First-principles data

RhCl adsorbed on Rh(211) with an P precoverage of 3.7 nm⁻², periodic surface cell of 1.07 square nanometres by rev-vdW-DF2 => closest Rh(ads)–P(surf) contact 2.49 Å, shortest Rh_ads–Rh_surf distance 2.61 Å, closest Cl(ads)–Rh(surf) contact 2.47 Å, d(Rh–Cl) in the adsorbate 2.51 Å
C [Fd-3m], substitutional zinc atom, charge +1, spin 3/2, about Td symmetry, nucleus: C with 4 C at 1.50 to 1.55 Å, 1.5 Å from the atom with the most spin, mean of 12 alike by r2SCAN on HSE06 geometries (remark: in a test radical the isotropic part was over 25% off the all-electron value) => ¹³C Fermi contact term a -3.47 MHz, anisotropic ¹³C HFC A_aniso (A∥ = A_iso + 2A_aniso) 1.09 MHz
zero-bias MIM junction of FE Hf0.5Zr0.5O2(001) (Pca2_1) with W(110) on both sides, 8 cation planes thick, ordered alloy, bcc W strained to fit the film, abrupt single-domain model, polarization counted from cubic fluorite, with Ta in place of all the outermost cations and 1/2 O added for each outermost cation at its top interface, polarized toward the top interface by r2SCAN+rVV10 (remark: not checked against measurements) => E_z in the film (+z along the out-of-plane polarization) -1.1 MV/cm
pristine RuAl(110), ordered monolayer of the carboxylic acid C9H18O2 (R-COOH → RCOO* + ½ H2, R = octyl), packing density 5.32 molecules/nm², 2 per supercell by BEEF-vdW on rev-vdW-DF2 geometries (remark: not checked against measurements; r2SCAN+rVV10's magnetism here may be an artefact) => ΔE_rxn per molecule (vs uncoated surface + gas, negative if favourable) -1.39 eV, bare-substrate work function 4.91 eV
monolayer of WSe2, one impact of a neutral 15 eV Ar atom, incident along the normal, aimed at a point 0.1 Å from the highest atom, which is Se, on a line that passes 0.10 Å from Se at the top and 1.81 Å from W 1.7 Å below the top, slab at 0 K, depths below the host's highest atom, negative above it by r2SCAN molecular dynamics (remark: one trajectory, not a mean) => kinetic energy of the projectile at t = 68.4 fs 2.53 eV, kinetic energy of the projectile at t = 86.9 fs 2.56 eV, kinetic energy of the projectile at t = 105.4 fs 2.56 eV
ZnInGaO4 [R3m], gold-on-indium substitution, ordered host, 1×10²⁰ defects per cm³ in charge state +2, excluding free-carrier scattering by PBEsol (partly with r2SCAN force constants) + T-matrix and Boltzmann transport (remark: the same calculation in r2SCAN missed its lab check on dopants that give free carriers; the defect's scattering is probably a little low; the change in the bonds probably reaches beyond the atoms calculated; the real, disordered material conducts heat much less well) => ⟨τ_ph-def⁻¹⟩ at 0.5 THz (IFC perturbation only) 0.037 ns⁻¹, ⟨τ_ph-def⁻¹⟩ at 1 THz (IFC perturbation only) 0.56 ns⁻¹, ⟨τ_ph-def⁻¹⟩ at 1.5 THz (IFC perturbation only) 3.0 ns⁻¹
sapphire (Al2O3), gold-on-aluminum substitution, charge -1, spin 1/2, about C1 symmetry, nucleus: O with 3 Al at 1.82 to 1.96 Å and 1 Au at 2.26 Å, 2.26 Å from the atom with the most spin by PBEsol on HSE06 geometries => isotropic part of the ¹⁷O hyperfine tensor -49.1 MHz, ¹⁷O anisotropic HFCC A_aniso (A∥ = A_iso + 2A_aniso) -18.9 MHz, ¹⁷O nuclear quadrupole coupling e²Qq/h 2.05 MHz, spin density integrated over the atom's Voronoi cell 0.115 electrons
wurtzite AlN [P63mc], zinc-on-aluminum substitution complexed with an oxygen-on-nitrogen substitution, charge +1, spin 1/2, about Cs symmetry, nucleus: N with 3 Al at 1.86 to 1.90 Å and 1 Zn at 1.92 Å, 3.26 Å from the atom with the most spin, mean of 2 alike by PBEsol on HSE06 geometries => isotropic ¹⁴N hfcc 1.88 MHz, ¹⁴N dipolar HFCC A_dip (A∥ = A_iso + 2A_dip) 4.51 MHz, ¹⁴N nuclear quadrupole coupling constant 1.27 MHz, spin density integrated over the atom's Voronoi cell 0.090 electrons